Computed values

r²SCAN+rVV10 gives the reaction Si-CH3 + CH3OH → Si-OCH3 + CH4 of one molecule with one Si-CH3 bond in hydrogenated amorphous silicon-carbon alloy (a-SiC:H) with 42 at.% H (model composition Si40C44H60) (typical site, 1.89 Å Si–C bond between the attacked Si (bonded to 4 C) and the leaving C (bonded to 3 H and 1 Si, at 111°, 111° and 112° to the bond), molecule absent) (remark: the glass is a bond-switching model) a Bader charge of the attacked Si of 2.72 e and a Bader charge of the leaving C of -0.70 e. r²SCAN+rVV10 predicts that the reaction Si-H + NH3 → Si-NH2 + H2 of one molecule with one Si-H bond in amorphous H12Si108 (a-Si:H, 10 at.% H) (at one 1.5 Å bond picked for a low transition state, with the attacked Si bonded to H at 1.50, Si at 2.35, Si at 2.36 and Si at 2.38 Å, and the leaving H to 1 Si, in the product) (remark: a learned potential made the glass) has a Bader charge of the attacked Si of 1.04 e and a Bader charge of the molecule's N of -1.62 e.